DFT results

## Ba2FeNbO6 (P4/mmm)
r²SCAN results
remark: not the ground state
density of states within about 0.4 eV of the Fermi energy: 0.112 states/eV per atom
spin polarisation in the vicinity of the Fermi level: -37.92 %
maximum local spin moment: 3.780 μ_B

## AuCu3Sn4 (Cmce), In substituting for Sn (next to 1 Au and 5 Cu), 6.25% In
GGA-PBEsol results
remark: doubtful
density of states within about 0.4 eV of the Fermi energy: 0.299 states/eV per atom

## SrCuSb (P6_3/mmc, #194)
PBE+D3(BJ) results
remark: doubtful
density of states within about 0.4 eV of the Fermi energy: 0.137 states/eV per atom

## WNbS2Se2 (P3m1, #156), neutral Li_i, 24-atom supercell
GGA-PBE results
remark: doubtful
density of states within about 0.4 eV of the Fermi energy: 0.301 states/eV per atom

## RuV2WO10 (Pmn2_1, #31)
GGA-PBE results
density of states within about 0.4 eV of the Fermi energy: 0.281 states/eV per atom

## ordered Sn0.9Si0.1 (R3m, #160)
r²SCAN results
density of states within about 0.4 eV of the Fermi energy: 0.069 states/eV per atom

## ordered Hf0.75Zr0.25N (I4/mmm, #139), neutral V_N (next to 4 Hf and 2 Zr), 32-atom supercell
LDA results
density of states within about 0.4 eV of the Fermi energy: 0.323 states/eV per atom

## Pt3TeSe5 (P3m1, #156)
rev-vdW-DF2 results
density of states within about 0.4 eV of the Fermi energy: 0.329 states/eV per atom

## Sn3Si5 (R3m), neutral Si vacancy (site 2 of 5), 32-atom cell
r2SCAN+rVV10 results
density of states within about 0.4 eV of the Fermi energy: 0.129 states/eV per atom

## Na7W (Pm-3, #200)
PBE+rVV10L results
remark: doubtful
density of states within about 0.4 eV of the Fermi energy: 1.220 states/eV per atom

## LiSr4Mg (I422, #97), neutral V_Li, 24-atom supercell
GGA-PBE results
density of states within about 0.4 eV of the Fermi energy: 1.020 states/eV per atom

## Bi2O2Te (bismuth oxytelluride) (I4/mmm, #139), neutral V_Bi, 25-atom supercell
GGA-PBE results
density of states within about 0.4 eV of the Fermi energy: 0.334 states/eV per atom